{"formula": "hcp Ag (10-10) surface", "sg": "P63/mmc, No. 194", "case": "12.3 Å thin film", "xc": "SevenNet-l3i5 (machine-learned potential)", "E_surf [J m⁻²]": 0.70, "experiment": "Ag (Fm-3m): mean surface energy = 1.14 J/m² (crystal-vapor)"}
{"formula": "ordered Zr0.5Ti0.5O2 (100) surface", "sg": "I-4m2, No. 119", "case": "3.9 Å thin film", "xc": "PET-MAD-S 1.6+D3(BJ) (machine-learned potential)", "E_surf [J m⁻²]": 0.93}
{"formula": "InN3Sc2 (100) surface", "sg": "P21/m, No. 11", "case": "16.6 Å thin film", "xc": "LDA", "remark": "doubtful: it includes the strain energy of another functional's geometry", "E_surf [J m⁻²]": 2.64}
{"formula": "C2TaV (110) surface", "sg": "P4/mmm, No. 123", "case": "4.3 Å thin film", "xc": "r2SCAN", "remark": "doubtful: it includes the strain energy of another functional's geometry", "E_surf [J m⁻²]": 1.63}
{"formula": "B2 RuAl", "sg": "Pm-3m", "case": "(110) surface, 12.6 Å film", "xc": "SevenNet-0 (machine-learned potential)", "E_surf [J m⁻²]": 2.39}
{"formula": "Ag2AlCu (100) surface", "sg": "I-4m2, No. 119", "case": "7.7 Å thin film", "xc": "PBEsol", "E_surf [J m⁻²]": 1.38}
{"formula": "HfSnO4", "sg": "P21/c", "case": "(001) surface, 8.1 Å film", "xc": "PBE", "E_surf [J m⁻²]": 1.33}
{"formula": "MgTe3Zn2 (11-20) surface", "sg": "P3m1, No. 156", "case": "6.5 Å thin film", "xc": "SevenNet-0 (machine-learned potential)", "E_surf [J m⁻²]": 0.27}
{"formula": "YAlInN3", "sg": "P3m1", "case": "(11-20) surface, 9.7 Å film", "xc": "rVV10", "remark": "doubtful: it includes the strain energy of another functional's geometry", "E_surf [J m⁻²]": 1.61}
{"formula": "B11 AgZr (100) surface", "sg": "P4/nmm, No. 129", "case": "6.9 Å thin film", "xc": "PET-OMat-S (machine-learned potential)", "E_surf [J m⁻²]": 1.53}
{"formula": "CuO (101) surface", "sg": "P42/mmc, No. 131", "case": "5.0 Å thin film", "xc": "PET-OMat-S (machine-learned potential)", "E_surf [J m⁻²]": 0.55}
{"formula": "CoFe", "sg": "P-6m2", "case": "(11-20) surface, 4.9 Å film", "xc": "r2SCAN", "remark": "doubtful", "E_surf [J m⁻²]": 3.71}
{"formula": "CrSi (001) surface", "sg": "P213, No. 198", "case": "6.8 Å thin film", "xc": "MACE-MPA-0 (machine-learned potential)", "E_surf [J m⁻²]": 2.06}
{"formula": "O4PSb (010) surface", "sg": "P21/m, No. 11", "case": "7.3 Å thin film", "xc": "PBE+D3", "remark": "doubtful: it includes the strain energy of another functional's geometry", "E_surf [J m⁻²]": 0.37}
{"formula": "PtTe2", "sg": "P-3m1", "case": "(10-10) surface, 3.5 Å film", "xc": "PBEsol", "E_surf [J m⁻²]": 0.42}
{"formula": "AsSSe2Tl3 (010) surface", "sg": "Cm, No. 8", "case": "9.6 Å thin film", "xc": "PBEsol", "E_surf [J m⁻²]": 0.26}
{"formula": "ordered Hf0.5Zr0.5O2 (110) surface", "sg": "I41/a, No. 88", "case": "7.1 Å thin film", "xc": "r2SCAN", "E_surf [J m⁻²]": 1.23}
{"formula": "CoMoSi (110) surface", "sg": "F-43m, No. 216", "case": "7.8 Å thin film", "xc": "PET-OMat-S (machine-learned potential)", "E_surf [J m⁻²]": 1.88}
{"formula": "L12 ScIn3", "sg": "Pm-3m", "case": "(111) surface, 5.1 Å film", "xc": "PBEsol", "E_surf [J m⁻²]": 0.85}
{"formula": "FeNi3 (100) surface", "sg": "Pmmn, No. 59", "case": "8.0 Å thin film", "xc": "PW91", "remark": "doubtful: it includes the strain energy of another functional's geometry", "E_surf [J m⁻²]": 1.94}
{"formula": "N2NbV (110) surface", "sg": "Cmc21, No. 36", "case": "3.9 Å thin film", "xc": "PBE", "remark": "doubtful: it includes the strain energy of another functional's geometry", "E_surf [J m⁻²]": 2.54}
{"formula": "ordered Ge0.5Si0.5O2 (010) surface", "sg": "Cc, No. 9", "case": "8.9 Å thin film", "xc": "PBE", "E_surf [J m⁻²]": 0.85}
{"formula": "CoIrSi2 (100) surface", "sg": "P21, No. 4", "case": "9.1 Å thin film", "xc": "PBEsol", "E_surf [J m⁻²]": 2.54}
{"formula": "α-quartz SiO2", "sg": "P3221", "case": "(0001) surface, 7.4 Å film", "xc": "PBEsol", "remark": "doubtful: it includes the strain energy of another functional's geometry", "E_surf [J m⁻²]": 2.29, "experiment": "SiO2 (quartz, P3121): mean surface energy = 0.78 J/m² (powder)"}